{"formula": "La3Ru2Ge3", "sg": "C2/m", "xc": "r2SCAN", "density of states within about 0.2 eV of the Fermi level [states/eV per atom]": 0.473}
{"formula": "YCo3Ni2", "sg": "P6/mmm", "case": "spins parallel", "xc": "PBEsol", "density of states within about 0.2 eV of the Fermi level [states/eV per atom]": 1.259, "spin polarisation near the Fermi level [%]": -64.70, "largest spin moment on one atom [μB]": 1.431}
{"formula": "CoCu", "sg": "Amm2, #38", "xc": "PBEsol", "volume [Å³/atom]": 10.9}
{"formula": "As2CsMg3PZn", "sg": "Pmm2, #25", "case": "-1.5% isotropic strain within the (010) plane", "xc": "MACE-MPA-0+D3(BJ) (machine-learned potential)", "energy relative to the unstrained cell [meV/atom]": 2.128, "mean in-plane stress, positive in tension [GPa]": -0.980}
{"formula": "Cu2Ni5Ti", "sg": "I4/mmm, #139", "case": "-0.8% isotropic strain within the (001) plane", "xc": "GAM", "volume [Å³/atom]": 11.7}
{"formula": "NiV", "sg": "Pm-3m, #221", "xc": "r²SCAN+rVV10", "density of states within about 0.2 eV of the Fermi level [states/eV per atom]": 1.146, "mean Fermi velocity [10⁵ m/s]": 2.957, "spin polarisation near the Fermi level [%]": 7.45, "largest spin moment on one atom [μB]": 1.568}
{"formula": "Cr3C2 (trichromium dicarbide)", "sg": "Cmcm, #63", "case": "ε_[010] = -1.2%, uniaxial", "expt.": "unstrained Cr3C2 (orthorhombic, Pnma): density 6.68 g/cm³ (X-ray density)", "xc": "r2SCAN", "lattice constant a [Å]": 2.819, "lattice constant b [Å]": 9.061, "lattice constant c [Å]": 6.866, "density [g/cm³]": 6.816, "mean distance to the nearest neighbour [Å]": 1.948, "shortest distance from Cr to its first shell of neighbours [Å]": 1.927}
{"formula": "Cu2MnSe4Y", "sg": "I-42m, #121", "xc": "r2SCAN", "volume [Å³/atom]": 24.4}